Computed values

According to a mean-field microkinetic model on optB88-vdW//rev-vdW-DF2 (worse than guessing on published processes), thermal ALD of Ir on Ir(100) from Ir(C2H4)2(acac), then O2 (doses: 10 Pa for 2 s then 100 Pa for 10 s, with 5 s purges, acac: acetylacetonate) (remark: this model missed its lab check; the precursor already loosens a ligand as it lands; the model has no sink for the precursor's carbon, so any that stays limits growth; no growth of Ir; that may be false, as this functional puts deposition too far uphill; the outcome rests on a by-product's vapour pressure, which is very unsure) has a net Ir growth per cycle (400 °C) of -0.11 atoms/nm².